Calculated properties

Task: estimate the r2SCAN+rVV10 result for MoSSe monolayer (Se side down)/iridium(110).
Answer: change in vacuum level upon adsorption of the 2D material 0.288 eV

Q: What does r2SCAN+rVV10 give for Rb₂AuAsS₄ (#11)?
A: The Vzz(Au) is -55.0 ×10²¹ V/m², the η of the EFG at Au is 0.45, the Au NQCC (absolute value) is 728 MHz and the highest NQR transition frequency for Au is 376 MHz.

Q: What does HSE06 give for CsNiNp₂S₄ (#63)?
A: The theoretical electronic band gap is 0.63 eV.

Task: estimate the r²SCAN result for Mn2CrO4 (C2/c).
Answer: asymptotic Curie temperature -274 K
Experiment gives Mn2CrO4 (spinel) a Curie-Weiss temperature of -300 K.

Task: estimate the r2SCAN+rVV10 result for KOsONBr5 (P-1).
Answer: Os NQCC (absolute value) 648 MHz and highest NQR transition frequency for Os 324 MHz

Task: estimate the DD-RSH-CAM result for the Sbᵢ defect in orthorhombic Sb₂Se₃ (#62) (remark: further charges may be stable; The perfect crystal gains by a distortion that a defect or a carrier set off in another calculation, so it is probably unstable at 0 K, and these numbers are for the undistorted form).
Answer: trap level Et − Ev (+1/+3) 0.12 eV, trap depth Ec − Et (+1/+3) 0.86 eV, trap level Et − Ev (−1/+1) 0.87 eV and trap depth Ec − Et (−1/+1) 0.11 eV

Q: What does r2SCAN+SOC give for VGe₂ (#180)?
A: The MAE density is -0.017 MJ/m³ and the magnetocrystalline anisotropy energy is -0.0045 meV per magnetic atom.

Task: estimate the r²SCAN result for La₂IrSi (#11).
Answer: Vzz(Ir) -44.2 ×10²¹ V/m², η of the EFG at Ir 0.49, Ir NQCC (absolute value) 871 MHz and highest NQR transition frequency for Ir 453 MHz

Task: estimate the r²SCAN result for Pd₃PtSi₂ (#26).
Answer: Vzz(Pt) -2.58 ×10²¹ V/m² and η of the EFG at Pt 0.57

Q: What does r2SCAN shifted to the HSE06 gap give for Ca₃ZnPu₂N₆ (#12)?
A: The theoretical offset of the absorption onset above the band gap is 0.01 eV, the energy at which direct absorption first reaches 10 per micrometre is 2.62 eV and the photovoltaic efficiency limit of a 0.5 μm film from direct optical transitions is 10.7 %.

Q: What does r²SCAN give for Zr₂PtBe₂ (#127)?
A: The Vzz(Pt) is 43.1 ×10²¹ V/m² and the η of the EFG at Pt is 0.00.

Q: What does HSE06 with a spin-orbit shift give for a bilayer with In2Se3-tet on top of bismuth selenide (remark: unreliable, as it has next to no gap)?
A: The theoretical band gap of Bi₂Se₃ is 0.792 eV and the theoretical band gap of In₂Se₃-tet is 1.504 eV.

Q: What does r²SCAN give for amorphous Ti0.7Zr0.3O2 on 4H-SiC (remark: a learned potential made the glass)?
A: The insulator mass density ρ is 3.788 g/cm3 and the electronic contribution to the insulator's dielectric constant is 4.519.

Task: estimate the r²SCAN result for K5UO6 (C2/m).
Answer: atomic volume 18.2 Å^3/atom

Q: What does r2SCAN+SOC give for HfCo₃Al₂ (#164)?
A: The hafnium orbital moment m_orb for the [0.50 1 −0.65] spin direction is -0.003 μ_B and the mL(Hf) with spins along the a direction is -0.004 μ_B.

Task: estimate the DD-RSH-CAM result for the Sb_Ge defect in orthoenstatite-type MgGeO₃ (crystallographic site 8c, frac. coords. [0.04, 0.73, 0.65]).
Answer: trap level Et − Ev (0/+1) 5.14 eV, donor ionization energy (0/+1) 2.00 eV, acceptor ionization energy (−1/0) 5.53 eV and trap depth Ec − Et (−1/0) 1.61 eV

Task: estimate the r²SCAN result for TaCuSn₂ (#129).
Answer: C44 26.2 GPa

Q: What does r²SCAN give for 193Ir Mössbauer spectroscopy of Fe₆RhIr (#123)?
A: The nuclear quadrupole splitting of Ir is -0.09 mm/s, the Vzz(Ir) is -0.55 ×10²¹ V/m² and the η of the EFG at Ir is 0.00.

Task: estimate the r2SCAN with HSE06 band edges result for the Ti_Ta defect in Li₈TaNb₇O₂₄ (#146) (remark: further charges may be stable).
Answer: trap level Et − Ev (−1/+2) 1.30 eV

Q: What does r²SCAN give for 197Au Mössbauer spectroscopy of Zr₄Cu₃Au (#25)?
A: The nuclear quadrupole splitting of Au is 3.72 mm/s, the Vzz(Au) is 35.0 ×10²¹ V/m² and the η of the EFG at Au is 0.14.

Q: What does r²SCAN give for V₂CrGe (#131) (remark: The state that began with all its spins parallel has lost its moments, and lies 51 meV per spin above this order in r2SCAN, which is far less than parallel spins do in the model. So its spins don't follow the model, and none of these values can be relied on)?
A: The mean spins by Hirshfeld partitioning (Cr) is 1.87 μB.

Q: What does r²SCAN give for Cu₁₄AuGa (#38)?
A: The Vzz(Au) is -8.21 ×10²¹ V/m², the η of the EFG at Au is 0.67, the Au NQCC (absolute value) is 109 MHz and the highest NQR transition frequency for Au is 58.3 MHz.

Task: estimate the r²SCAN result for the interface between Ta₂AlC and H-terminated diamond(001).
Answer: interface energy E_int 2.88 J m⁻²

Task: estimate the r2SCAN+SOC result for TiCoNiPt (#47).
Answer: orbital magnetic moment of nickel with spins along the b axis 0.008 μ_B